Formula; Symmetry; Case; Functional; Remark; Result
BH2* → BH* + H* on Ir(211); -; -; harmonic transition-state theory on RPBE//rev-vdW-DF2; -; "base-10 logarithm of the forward reaction rate constant in s⁻¹ at 200 °C 13.0; base-10 logarithm of the forward reaction rate constant in s⁻¹ at 300 °C 13.1; base-10 logarithm of the forward reaction rate constant in s⁻¹ at 400 °C 13.1; log10 of the site-normalized backward rate constant in s⁻¹ at unit coverages, 300 °C 5.5"
nitrided SiO2 layer on Si(001); -; Si dangling bond (backed by three Si, a centre of the Pb family) near the interface, 1.0 Å from interface 1 on the Si side; r2SCAN meta-GGA; "one site in one model; one charge is only metastable; the same calculation in HSE06 failed its lab check"; energy of the 0/-1 charge transition level above the valence-band maximum of silicon 0.82 eV
oxidative addition RhCl(CO)2(g) + N2H4(g) → Rh(NH2)2Cl(CO)2(g); -; -; transition-state theory with Eckart tunneling on PBE0-D3(BJ)//ωB97X-D3(BJ); "the same calculation in ωB97M-V missed its lab check on rates; spin-contaminated; may be far slower at low pressure; the pair may be trapped as a complex"; "base-10 logarithm of the limiting high-pressure rate constant k_∞ in cm³ molecule⁻¹ s⁻¹ at 100 °C -23.4; base-10 logarithm of the limiting high-pressure rate constant k_∞ in cm³ molecule⁻¹ s⁻¹ at 200 °C -21.5; base-10 logarithm of the limiting high-pressure rate constant k_∞ in cm³ molecule⁻¹ s⁻¹ at 300 °C -20.3; base-10 logarithm of the limiting high-pressure rate constant k_∞ in cm³ molecule⁻¹ s⁻¹ at 400 °C -19.3"
O2 adsorbed on bare TiN(111), ending in Ti; -; coverage 1.08 per nm², reacted: split into 2 × O (on Ti), 1 O-O bond opened; r2SCAN+rVV10; "this method missed its lab check; the slab's magnetism is unchecked; the slab's magnetism is probably much exaggerated"; reactive chemisorption energy, gas-phase reference (negative = exothermic) -11.58 eV
alpha-quartz SiO2; -; boron-magnesium pair (B(Si)–Mg(Si)), charge 0, spin 1/2, about C1 symmetry, nucleus: Si with 4 O at 1.59 to 1.72 Å, 2.43 Å from the atom with the most spin; HSE06 hybrid DFT; the isotropic part lacks core polarization; "²⁹Si A-tensor principal component of least magnitude 10.9 MHz; intermediate-magnitude principal value of the ²⁹Si hyperfine tensor 12.5 MHz; ²⁹Si principal hyperfine coupling constant of largest magnitude 13.3 MHz"
fluorinated rutile SnO2(110) surface with F coverage of 9.3 nm⁻²; -; reaction Sn* + 4 F* + Si(CH3)3(OCH3)(g) → Sn vacancy + SnF3(OCH3)(g) + SiF(CH3)3(g) at a top Sn atom (originally bonded to 5 O and 1 F), 1.29 nm² surface cell; r2SCAN+rVV10; "this method missed its lab check on which materials etch; sensitive to the slab's thickness"; overall energy of reaction per atom etched 5.63 eV
Hf(NEt2)4 adsorbed on bare W(110); -; coverage 0.67 per nm², intact; r2SCAN+rVV10; -; "d_min(N_ads-W_surf) 2.28 angstrom; d_min(H_ads-W_surf) 2.09 angstrom; maximum change in Hf–N bond length upon adsorption 0.152 angstrom; maximum change in C–H bond length upon adsorption 0.043 angstrom; maximum change in C–N bond length upon adsorption 0.043 angstrom"
Pt-Ti compound Pt3Ti; #221; 1/6[11-2](111) slip, interplanar spacing 2.26 Å at the slip plane; r2SCAN meta-GGA; "not checked against measurements; this method probably overstates the magnetism; the energy rises all the way to the end"; "unstable stacking energy, atoms relaxed only perpendicular to the fault plane 610 mJ/m²; normalized displacement at the GSFE curve maximum, with atoms relaxed only normal to the fault plane 1"
Si0.5Ge0.5(001)-(2×1) with H background coverage around the reaction site, fully strained to Si (−2.0%); -; "reaction Ge2H6(g) → GeH3* + GeH3* (dissociative adsorption; GeH3 goes to the Si atom and GeH3 to the Ge atom) at the two atoms of one dimer (bare Si and bare Ge), 2.36 nm² surface cell"; r2SCAN+rVV10; "not checked against measurements; one random arrangement of the alloy"; "adsorption energy of the reactant before it reacts (negative values mean binding) -0.63 eV; energy change from the separated reactants to the product, at the best site located -2.36 eV"
diamond-cubic Ge; -; carbon interstitial; DD-RSH-CAM; "an unsure finite-size correction; a lower state may be missing; a charge may not be stable; this method missed its lab check on levels"; "zero-phonon line for hole capture in charge state -1 0.41 eV; d_FC (hole capture, initial charge state -1) 0.44 eV; average vibrational quantum for hole capture by a center of charge -1 15 meV; lower bound on the electron–phonon coupling strength (Huang–Rhys S) for hole capture at defect charge -1 29.7; classical barrier for nonradiative hole capture in charge state -1 0.00 eV"
gas-phase dissociation AlH(nPr)⁻ → Al(nPr) + H⁻; -; -; ωB97M-V//ωB97X-D3(BJ); not checked against measurements; ΔE_diss(0 K) 2.19 eV
polar Pca2₁ phase of ZrO2 with 6.25 cat.% Nd and compensating vacancies on 1.56% of O sites; -; Zr30Nd2O63 SQS (one configuration), (111) film, in-plane strain 0% biaxial, single domain, long axis labelled 1, polarization axis labelled 3 with its sense taken from the fluorite parent; DFT (PBEsol); not checked against measurements; "elastic stiffness C44 76 GPa; elastic stiffness C55 71 GPa; elastic stiffness C66 103 GPa"